Calculated properties

r2SCAN+U gives CrAcSbO6 [Cc, monoclinic] a volume per atom of 13.9 Å3/atom. r2SCAN+rVV10 predicts that SnKCsSe2S [C2/m, monoclinic] has a volume per atom of 34.9 Å3/atom.